Computed values

According to DFT (PBE), MoW2 (Fmmm, No. 69) has a volume of 16.1 Å³/atom.
At the GFN1-xTB (tight binding) level, ordered Hf0.25Ti0.75N (Cmmm, No. 65) (+1% biaxial strain in the (100) plane) shows a volume of 9.5 Å³/atom.